Simulation summary

| Crystal | Space group | System | Method | Remark | Result |
|---|---|---|---|---|---|
| iron(III) tantalate | F222 | uniaxial [100] strain of -0.8% | PET-OMat-S (machine-learned potential) | - | total energy per atom referenced to zero strain 0.737 meV/atom; uniaxial normal stress (compression negative) -2.173 GPa |
| Hf₂Zr₂C₃N | R3m | uniaxial [0001] strain of +3% | MACE-MPA-0 (machine-learned potential) | - | total energy per atom referenced to zero strain 14.97 meV/atom; uniaxial normal stress (compression negative) 12.39 GPa |
| Pd₂Ni₂SiGe₃ | Pm | (001) plane strained biaxially by +3.6%, remaining dimensions unchanged | MACE-MPA-0 (machine-learned potential) | - | total energy per atom referenced to zero strain 29.09 meV/atom; average of the two in-plane principal stresses (tension taken as positive) 7.985 GPa |
| CuAu-ordered GaSb₀.₅As₀.₅ | P4̄m2 | -0.8% (110) biaxial strain | SCAN | - | total energy per atom referenced to zero strain 0.912 meV/atom; average of the two in-plane principal stresses (tension taken as positive) -0.944 GPa |
| Rb₂SnO₂ | P2₁2₁2₁ | -1.5% (001) biaxial strain | PBE | - | total energy per atom referenced to zero strain 1.658 meV/atom; average of the two in-plane principal stresses (tension taken as positive) -0.702 GPa |
| Zn₃Ga₂O₆ | R3m | -1% (0001) biaxial strain | PBE | - | total energy per atom referenced to zero strain 2.270 meV/atom; average of the two in-plane principal stresses (tension taken as positive) -2.957 GPa |
| titanium nitride | - | +1.5% (110) biaxial strain | PET-OMat-S (machine-learned potential) | - | total energy per atom referenced to zero strain 6.915 meV/atom; average of the two in-plane principal stresses (tension taken as positive) 7.598 GPa |
| Tl₅Te₃ | I4/mcm | +1% (100) biaxial strain | PET-OMat-S (machine-learned potential) | - | total energy per atom referenced to zero strain 0.903 meV/atom; average of the two in-plane principal stresses (tension taken as positive) 0.409 GPa |
| Sc₃TiN₄ | Pm3̄m | uniaxial [111] strain of +2% | PBEsol | - | total energy per atom referenced to zero strain 5.597 meV/atom; uniaxial normal stress (compression negative) 8.514 GPa |
| cubic aluminum phosphide | - | +0.75% (001) biaxial strain | GFN1-xTB (tight binding) | - | total energy per atom referenced to zero strain 0.763 meV/atom; average of the two in-plane principal stresses (tension taken as positive) 0.720 GPa |
| 1T-SnSSe | - | -0.5% (0001) biaxial strain | r2SCAN+D3(BJ) | - | total energy per atom referenced to zero strain 0.594 meV/atom; average of the two in-plane principal stresses (tension taken as positive) -0.753 GPa |
| Cs₂RbI₃ | I4/mmm | uniaxial [001] strain of +3% | PBEsol | - | total energy per atom referenced to zero strain 3.164 meV/atom; uniaxial normal stress (compression negative) 0.593 GPa |
| Ti₄CoNi₃Si₄ | Pm | +2% (001) biaxial strain | MACE-MPA-0 (machine-learned potential) | - | total energy per atom referenced to zero strain 8.153 meV/atom; average of the two in-plane principal stresses (tension taken as positive) 4.824 GPa |
| HfGeSi₂O₈ | I4̄m2 | +0.8% (001) biaxial strain | PBE | - | total energy per atom referenced to zero strain 1.212 meV/atom; average of the two in-plane principal stresses (tension taken as positive) 2.225 GPa |
| InAlO₃ | R32 | -3.6% (101̄0) biaxial strain | MACE-MPA-0+D3(BJ) (machine-learned potential) | - | total energy per atom referenced to zero strain 28.50 meV/atom; average of the two in-plane principal stresses (tension taken as positive) -12.22 GPa |
| Ba₂TiSnO₆ | P4mm | +3% [110] uniaxial strain, lateral dimensions fixed | PET-MAD-S 1.6+D3(BJ) (machine-learned potential) | - | total energy per atom referenced to zero strain 10.43 meV/atom; uniaxial normal stress (compression negative) 7.850 GPa |
| ordered GaSe₀.₈₇₅S₀.₁₂₅ | Cm | sheared by +2.25% between the [100] and [010] axes | PBE+D3(BJ) | - | total energy per atom referenced to zero strain 1.334 meV/atom; tangential stress 0.790 GPa |
| Fe₂Co₃Pt₃ | P4̄m2 | +0.8% (001) biaxial strain | EAM (force field) | - | total energy per atom referenced to zero strain 0.606 meV/atom; average of the two in-plane principal stresses (tension taken as positive) 0.956 GPa |
| In₂GaP₂As | Imm2 | -0.75% (001) biaxial strain | PBE | - | total energy per atom referenced to zero strain 0.867 meV/atom; average of the two in-plane principal stresses (tension taken as positive) -0.690 GPa |
| Ba3Cd2As4 | C2/m | -2.4% uniaxial strain along [010] | PBE | - | total energy per atom referenced to zero strain 3.323 meV/atom; uniaxial normal stress (compression negative) -1.405 GPa |
| C54 TiSi2 | Fddd | -2.4% biaxial strain in the (010) plane | LDA | doubtful: it includes the strain energy of another functional's geometry | total energy per atom referenced to zero strain -2.357 meV/atom |
| Sc2Y2AlN5 | R3m | +0.75% biaxial strain in the (0001) plane | PBEsol | - | total energy per atom referenced to zero strain 1.693 meV/atom; average of the two in-plane principal stresses (tension taken as positive) 3.198 GPa |
| ordered PbSe₀.₅Te₀.₅ | Pm | -3% (010) biaxial strain | r2SCAN | doubtful | total energy per atom referenced to zero strain 15.47 meV/atom |
| LaScTa₂O₈ | Cm | uniaxial [001] strain of -1.5% | PBEsol | - | total energy per atom referenced to zero strain 1.431 meV/atom; uniaxial normal stress (compression negative) -2.111 GPa |
| rutile titanium dioxide | - | uniaxial [110] strain of +3% | PBEsol | - | total energy per atom referenced to zero strain 10.66 meV/atom; uniaxial normal stress (compression negative) 11.06 GPa |
| CuAl₃ | C2/m | uniaxial [100] strain of -1.2% | EAM (force field) | - | total energy per atom referenced to zero strain 1.200 meV/atom; uniaxial normal stress (compression negative) -2.308 GPa |
| defect chalcopyrite CdAl₂Te₄ | I4̄ | uniaxial [100] strain of +2% | PBEsol+D3(BJ) | - | total energy per atom referenced to zero strain 1.245 meV/atom; uniaxial normal stress (compression negative) 0.686 GPa |
| FePtPdNi | R3m | +2% biaxial strain in the (10-10) plane | EAM (force field) | - | total energy per atom referenced to zero strain 7.205 meV/atom; average of the two in-plane principal stresses (tension taken as positive) 4.246 GPa |
| RuNiSi₂ | P2₁ | uniaxial [010] strain of -1% | r2SCAN | - | total energy per atom referenced to zero strain 0.909 meV/atom; uniaxial normal stress (compression negative) -2.395 GPa |
| In3Ga3N4As2 | Cm | +2% biaxial strain in the (001) plane | PBEsol | doubtful | total energy per atom referenced to zero strain 5.368 meV/atom |
| 4H-gallium selenide | - | (0001) plane strained biaxially by +4.5%, remaining dimensions unchanged | PBE+D3(BJ) | - | total energy per atom referenced to zero strain 31.49 meV/atom; average of the two in-plane principal stresses (tension taken as positive) 4.292 GPa |
| MnCoPt₂ | Pmmm | -3.6% [100] uniaxial strain, lateral dimensions fixed | PET-OMat-S (machine-learned potential) | - | total energy per atom referenced to zero strain 37.43 meV/atom; uniaxial normal stress (compression negative) -30.02 GPa |